Nb4Mo (space group I4/m), -1% biaxial strain in the (001) plane
functional: PBEsol
mean atomic volume: 17 Å³/atom

LiCuSe (space group F-43m, cubic)
functional: PET-OMat-S (machine-learned potential)
polycrystalline longitudinal elastic wave velocity vl: 4.516 km s⁻¹
shear sound speed (polycrystalline): 2.279 km s⁻¹
Debye characteristic temperature from elastic data: 298.5 K

Ni2Ag3 (space group R-3m, rhombohedral), on the lattice of Pt2Ag3
functional: HSE06
density of states within about 0.2 eV of the Fermi energy: 0.251 states/eV per atom
degree of spin polarisation around EF: -5.19 %
largest on-site spin moment: 1.198 μ_B

NiAs-type MgSe (space group P63/mmc, hexagonal), -0.75% biaxial strain in the (0001) plane
functional: r2SCAN
mean atomic volume: 20 Å³/atom

ordered In0.2Ga0.8As (space group I-4, tetragonal)
functional: GFN1-xTB (tight binding)
remark: without LO-TO splitting
highest Γ-point phonon frequency: 239 1/cm

Hf2RuNi (space group P4/mmm, tetragonal)
functional: PBEsol
density of states within about 0.2 eV of the Fermi energy: 0.697 states/eV per atom
Fermi velocity averaged over the Fermi surface: 4.083 10⁵ m/s
Voigt–Reuss–Hill shear modulus: 70.11 GPa
VRH Young's modulus: 186.7 GPa
elastic modulus C11: 305.2 GPa
elastic modulus C12: 125.8 GPa

Ba2Ca3Ge (space group R-3m, rhombohedral)
functional: PET-MAD-S 1.6 (machine-learned potential)
elastic modulus C44: 12.31 GPa
Poisson's ratio (Voigt–Reuss–Hill average): 0.325
polycrystalline longitudinal elastic wave velocity vl: 2.707 km s⁻¹
shear sound speed (polycrystalline): 1.377 km s⁻¹
Debye characteristic temperature from elastic data: 134.8 K

VCo (space group Cmmm)
functional: PBEsol
mean atomic volume: 11 Å³/atom